{"formula": "gas-phase reaction Sn(NMe2)(OiPr)3 → Sn(NMe2)(OiPr)2 + OiPr", "xc": "ωB97M-V//PBE0-D3(BJ)", "remark": "not checked against measurements; unsure, as CCSD(T) disagrees", "bond dissociation enthalpy, ΔH_298 [kJ mol⁻¹]": 318.6, "reaction Gibbs free energy at 298 K and 1 bar [kJ mol⁻¹]": 253, "reaction Gibbs free energy at 500 K and 1 bar [kJ mol⁻¹]": 206, "reaction Gibbs free energy at 700 K and 1 bar [kJ mol⁻¹]": 159}
{"formula": "gas-phase reaction YI2 → YI + I", "xc": "r2SCAN-D4//PBE0-D3(BJ)", "remark": "not checked against measurements", "bond dissociation enthalpy, ΔH_298 [kJ mol⁻¹]": 357.8}
{"formula": "gas-phase reaction Si(SiMe3)F3 → SiF3 + SiMe3", "xc": "ωB97M-V//PBE0-D3(BJ)", "bond dissociation enthalpy, ΔH_298 [kJ mol⁻¹]": 371.3, "reaction Gibbs free energy at 298 K and 1 bar [kJ mol⁻¹]": 318, "reaction Gibbs free energy at 500 K and 1 bar [kJ mol⁻¹]": 281, "reaction Gibbs free energy at 700 K and 1 bar [kJ mol⁻¹]": 243}
{"formula": "gas-phase reaction Ta(NtBu)(NEt2)3 → Ta(NtBu)(NEt2)2 + NEt2", "xc": "r2SCAN-D4//PBE0-D3(BJ)", "remark": "not checked against measurements", "bond dissociation enthalpy, ΔH_298 [kJ mol⁻¹]": 350.8}
{"formula": "gas-phase reaction InCpMe2 → InCpMe + Me", "xc": "ωB97M-V//PBE0-D3(BJ)", "remark": "not checked against measurements", "bond dissociation enthalpy, ΔH_298 [kJ mol⁻¹]": 253.5, "reaction Gibbs free energy at 298 K and 1 bar [kJ mol⁻¹]": 202, "reaction Gibbs free energy at 500 K and 1 bar [kJ mol⁻¹]": 167, "reaction Gibbs free energy at 700 K and 1 bar [kJ mol⁻¹]": 132}
{"formula": "gas-phase reaction BF2(OH) → BF(OH) + F", "xc": "ωB97M(2)//PBE0-D3(BJ)", "remark": "not checked against measurements", "bond dissociation enthalpy, ΔH_298 [kJ mol⁻¹]": 700.9}
{"formula": "gas-phase reaction BMe3(NH3) → BMe3 + NH3", "xc": "ωB97M(2)//PBE0-D3(BJ)", "remark": "this method missed its lab check", "bond dissociation enthalpy, ΔH_298 [kJ mol⁻¹]": 58.9}
{"formula": "gas-phase reaction SiF2Cl2 → SiFCl2 + F", "xc": "ωB97M-V//PBE0-D3(BJ)", "bond dissociation enthalpy, ΔH_298 [kJ mol⁻¹]": 658.1, "reaction Gibbs free energy at 298 K and 1 bar [kJ mol⁻¹]": 613, "reaction Gibbs free energy at 500 K and 1 bar [kJ mol⁻¹]": 581, "reaction Gibbs free energy at 700 K and 1 bar [kJ mol⁻¹]": 550}
{"formula": "gas-phase reaction GeH3(OiPr) → GeH2(OiPr) + H", "xc": "ωB97M-V//PBE0-D3(BJ)", "bond dissociation enthalpy, ΔH_298 [kJ mol⁻¹]": 341.1, "reaction Gibbs free energy at 298 K and 1 bar [kJ mol⁻¹]": 306, "reaction Gibbs free energy at 500 K and 1 bar [kJ mol⁻¹]": 282, "reaction Gibbs free energy at 700 K and 1 bar [kJ mol⁻¹]": 256}
{"formula": "the gas-phase reaction SnF4 → SnF3 + F", "xc": "r2SCAN-D4//PBE0-D3(BJ)", "bond dissociation enthalpy, ΔH_298 [kJ mol⁻¹]": 437.6}
{"formula": "gas-phase reaction WCl3(NH2)3 → WCl3(NH2)2 + NH2", "xc": "PBE0-D3(BJ)", "remark": "not checked against measurements", "bond dissociation enthalpy, ΔH_298 [kJ mol⁻¹]": 207.3, "ΔS of reaction at T = 298 K and p = 1 bar [J/(mol K)]": 175}
{"formula": "gas-phase reaction Zn(OH)2 → Zn(OH) + OH", "xc": "r2SCAN-D4//PBE0-D3(BJ)", "remark": "not checked against measurements", "bond dissociation enthalpy, ΔH_298 [kJ mol⁻¹]": 399.8}
{"formula": "gas-phase reaction GaMe2(CF3) → GaMe2 + CF3", "xc": "r2SCAN-D4//PBE0-D3(BJ)", "remark": "not checked against measurements", "bond dissociation enthalpy, ΔH_298 [kJ mol⁻¹]": 295.1}
{"formula": "gas-phase reaction ScCl3(NHMe2) → ScCl3 + HNMe2", "xc": "r2SCAN-D4//PBE0-D3(BJ)", "remark": "not checked against measurements", "bond dissociation enthalpy, ΔH_298 [kJ mol⁻¹]": 170.7}
{"formula": "gas-phase reaction AlMe2Cl(AsH3) → AlMe2Cl + AsH3", "xc": "CCSD(T)//PBE0-D3(BJ)", "bond dissociation enthalpy, ΔH_298 [kJ mol⁻¹]": 35.8}
{"formula": "gas-phase reaction AlMeCl2(NCMe) → AlMeCl2 + MeCN", "case": "NCMe: acetonitrile", "xc": "r2SCAN-D4//PBE0-D3(BJ)", "remark": "this method missed its lab check", "bond dissociation enthalpy, ΔH_298 [kJ mol⁻¹]": 102.3}
{"formula": "the gas-phase reaction Si(NHMe)4 → Si(NHMe)3 + NHMe", "xc": "CCSD(T)//PBE0-D3(BJ)", "remark": "not checked against measurements", "bond dissociation enthalpy, ΔH_298 [kJ mol⁻¹]": 446.8}
{"formula": "gas-phase reaction CrF4 → CrF3 + F", "xc": "ωB97M(2)//PBE0-D3(BJ)", "bond dissociation enthalpy, ΔH_298 [kJ mol⁻¹]": 384.2}
{"formula": "gas-phase reaction HfEt(NMe2)3 → Hf(NMe2)3 + Et", "xc": "r2SCAN-D4//PBE0-D3(BJ)", "remark": "not checked against measurements", "bond dissociation enthalpy, ΔH_298 [kJ mol⁻¹]": 281.0}
{"formula": "the gas-phase reaction Y(OtBu)3 → Y(OtBu)2 + OtBu", "xc": "CCSD(T)//PBE0-D3(BJ)", "remark": "not checked against measurements", "bond dissociation enthalpy, ΔH_298 [kJ mol⁻¹]": 474.0}
{"formula": "gas-phase reaction WF5(NCO) → WF5 + NCO", "xc": "ωB97M-V//PBE0-D3(BJ)", "remark": "not checked against measurements", "bond dissociation enthalpy, ΔH_298 [kJ mol⁻¹]": 341.2, "reaction Gibbs free energy at 298 K and 1 bar [kJ mol⁻¹]": 283, "reaction Gibbs free energy at 500 K and 1 bar [kJ mol⁻¹]": 243, "reaction Gibbs free energy at 700 K and 1 bar [kJ mol⁻¹]": 204}
{"formula": "gas-phase reaction Sr(iPrCp)2 → Sr(iPrCp) + iPrCp", "xc": "r2SCAN-D4//PBE0-D3(BJ)", "remark": "not checked against measurements", "bond dissociation enthalpy, ΔH_298 [kJ mol⁻¹]": 355.0}
{"formula": "gas-phase reaction Ca(dmae)2 → Ca(dmae) + dmae", "case": "dmae: 2-dimethylaminoethoxo", "xc": "PBE0-D3(BJ)", "remark": "not checked against measurements", "bond dissociation enthalpy, ΔH_298 [kJ mol⁻¹]": 427.2, "ΔS of reaction at T = 298 K and p = 1 bar [J/(mol K)]": 201}
{"formula": "gas-phase reaction Ir(acac)3 → Ir(acac)2 + acac", "case": "acac: acetylacetonato", "xc": "r2SCAN-D4//PBE0-D3(BJ)", "remark": "not checked against measurements", "bond dissociation enthalpy, ΔH_298 [kJ mol⁻¹]": 313.8}